## Sr3Rh8B6 [Fmmm], neutral Rh vacancy (site 3 of 3), 34-atom cell
mBEEF results
density of electronic states g(E) within roughly 0.4 eV on either side of the Fermi level: 0.259 states/eV per atom

## D022 TaAl3, Mn-on-Ta substitution, 1 in every 9 substituted
hybrid DFT (HSE06) results
density of electronic states g(E) within roughly 0.4 eV on either side of the Fermi level: 0.146 states/eV per atom
spin polarization around the Fermi energy: -6.57 %
net magnetic moment of the simulation cell (spin only): 2.693 Bohr magnetons
largest single-site spin moment (m_max): 3.658 Bohr magnetons

## Ga5AlN2As4 [Cm], S substituting for N (site 1 of 2), 1 in 6
N12 results
density of electronic states g(E) within roughly 0.4 eV on either side of the Fermi level: 0.114 states/eV per atom

## ordered Sn0.6Ge0.4Se2 [P-3m1]
r2SCAN+rVV10 results
density of electronic states g(E) within roughly 0.4 eV on either side of the Fermi level: 0.252 states/eV per atom